Calculated properties

(1,5-cyclooctadiene)dimethylplatinum adsorbed on α-cristobalite SiO2(101) with 4.9 single silanols per nm², molecular adsorption, coverage 0.61 nm⁻² / rev-vdW-DF2//r²SCAN+rVV10 (remark: the same calculation in r2SCAN+rVV10 missed its lab check) / adsorption energy (negative if bound) -0.82 eV